| formula | symmetry | functional | elastic constant (C11) [GPa] | elastic constant (C12) [GPa] | elastic constant (C13) [GPa] | elastic constant (C22) [GPa] | elastic constant (C23) [GPa] | elastic constant (C33) [GPa] |
|---|---|---|---|---|---|---|---|---|
| PdPtSn | P2₁/m | r²SCAN | 202 | 141 | 112 | 184 | 117 | 202 |